Calculated properties

## Sn₂TiO₄ (No. 135), point defect P_Sn, 1 in 8
BLYP results
remark: doubtful: the cells may be in different spin or electronic states, so their differences needn't come from the stated change
total magnetic moment per cell: 0.333 μB
maximum spin magnetic moment on a single atom: 0.145 μB

## Tl₂TiFCl₄ (No. 123), point defect Br_Cl, 1 in 16
DFT-r2SCAN results
total magnetic moment per cell: 4 μB
maximum spin magnetic moment on a single atom: 0.741 μB